- monoclinic Si8Ge7S in Cm, two dopants in close proximity: DFT (PBEsol) calculated occupied-unoccupied gap 0.000 eV
- monoclinic ordered Ge0.125Si0.875 in Pm, neutral V_Si center (site 3 of 7), cell size N_atoms = 32: DFT-LDA (remark: doubtful: the moment doesn't fit the electron count, so bands are partly filled on this k-mesh) calculated occupied-unoccupied gap 0.000 eV
- As2Te3 in C2/m, neutral Te vacancy (site 1 of 3), 30-atom cell: HSE06@PBE (remark: doubtful) calculated occupied-unoccupied gap 0.265 eV
- monoclinic Au2P3 in C2/m: PBE+D3(BJ) calculated occupied-unoccupied gap 0.000 eV
- trigonal Cd5HgS3Te3 in P3m1, Sb_Te center (site 2 of 3), 1 out of 9: PW91 (remark: doubtful: the moment doesn't fit the electron count, so bands are partly filled on this k-mesh) calculated occupied-unoccupied gap 0.000 eV
- trigonal ordered Ge0.0625Si0.9375 in P3m1, neutral Si_i center, cell size N_atoms = 48: HSE06 hybrid DFT calculated occupied-unoccupied gap 0.000 eV
- rhombohedral Cd2Hg5Te7 in R3m, In_Hg center (site 3 of 5), 20% In doping: r2SCAN meta-GGA calculated occupied-unoccupied gap 0.000 eV
- cubic Ge5C3 in P-43m: WC calculated occupied-unoccupied gap 0.000 eV
- triclinic In2Ga5As7 in P1, neutral V_In center (site 2 of 2), cell size N_atoms = 28: DFT-LDA calculated occupied-unoccupied gap 0.000 eV
- SnSi3Ge4 in Cm, neutral Ge vacancy (site 8 of 8), 48-atom cell: DFT (PBE) calculated occupied-unoccupied gap 0.000 eV
- cubic ordered In0.75Ga0.25Sb in P-43m, Hf_Ga center, 1 out of 4: DFT (PBEsol) (remark: doubtful: the moment doesn't fit the electron count, so bands are partly filled on this k-mesh) calculated occupied-unoccupied gap 0.000 eV
- tetragonal YScN2 in P4/mmm: TPSS calculated occupied-unoccupied gap 0.018 eV
- FeSi-type RuSi in P213, Al_Ru center, 25% Al doping: DFT (PBEsol) calculated occupied-unoccupied gap 0.000 eV
- orthorhombic ordered Ge0.75Si0.25 in Pmn21, In_Si center, 1 out of 8: PBE+D3(BJ) calculated occupied-unoccupied gap 0.000 eV
- monoclinic ordered Sn0.3Ge0.3Si0.4 in Cm: DFT (PBEsol) calculated occupied-unoccupied gap 0.000 eV
- monoclinic ZnCr2O2Se2 in Cm, neutral V_Se center (site 1 of 3), cell size N_atoms = 28: WC calculated occupied-unoccupied gap 0.059 eV
- rhombohedral InB2P3 in R3, Sn_B center (4-fold site), 25% Sn doping: DFT (PBE) calculated occupied-unoccupied gap 0.000 eV
- Si6Ge5Sn in P3m1, neutral Si vacancy (site 4 of 6), 36-atom cell: r2SCAN meta-GGA (remark: doubtful: the moment doesn't fit the electron count, so bands are partly filled on this k-mesh) calculated occupied-unoccupied gap 0.000 eV
- zincblende GaAs, Ge_Ga center, 1 out of 16: revPBE+D3(BJ) calculated occupied-unoccupied gap 0.000 eV
- trigonal ordered Ga0.5Al0.5As0.5Sb0.5 in P3m1, Cd_Al center, 1 out of 9: DFT (PBEsol) calculated occupied-unoccupied gap 0.000 eV
- trigonal In6Ga6TeS2Se9 in P31m, Sb_Se center (site 1 of 4), 1 out of 9: PBEsol+D3 calculated occupied-unoccupied gap 0.000 eV
- triclinic InGa4Al2Sb7 in P1: SCAN calculated occupied-unoccupied gap 0.096 eV
- Ga5AlN3P3 in P3m1: PBE+D4 calculated occupied-unoccupied gap 0.000 eV
- rhombohedral SnSi13 in R3, neutral Xe_i center, cell size N_atoms = 42: r2SCAN meta-GGA calculated occupied-unoccupied gap 0.000 eV
- hexagonal CaGa2P2 in P63/mmc, neutral Ga_P center, cell size N_atoms = 30: DFT-LDA calculated occupied-unoccupied gap 0.000 eV
- rhombohedral ordered InP0.5As0.5 in R3m, neutral As_In center (next to 4 As), cell size N_atoms = 32: r2SCAN meta-GGA calculated occupied-unoccupied gap 0.000 eV
- rhombohedral Al6C3N2 in R-3m: HSE06 hybrid DFT calculated occupied-unoccupied gap 0.241 eV
- TaNbO5 in Pmc21, N substituting for O (site 1 of 5), 5% N: HSE06@PBE calculated occupied-unoccupied gap 2.569 eV, net spin magnetisation per cell 1 μB, largest single-site spin moment (m_max) 0.267 μB
- grattarolaite (Fe3PO7) in R3m: DFT (PBEsol) (remark: not the ground state; doubtful) calculated occupied-unoccupied gap 0.137 eV
- tetragonal ThGa2 in I41/amd, In_Ga center, (001)-oriented, in-plane biaxial strain of +1.6%, 1 of 20 sites doped: r2SCAN meta-GGA calculated occupied-unoccupied gap 0.000 eV
- monoclinic GeSi11 in Cm, neutral V_Si center (site 1 of 11), cell size N_atoms = 36: DFT (PBEsol) calculated occupied-unoccupied gap 0.000 eV
- rhombohedral Cd2Zn5O7 in R3m, N_O center (site 5 of 7), 4.76% N doping: DFT-LDA (remark: doubtful: the moment doesn't fit the electron count, so bands are partly filled on this k-mesh) calculated occupied-unoccupied gap 0.000 eV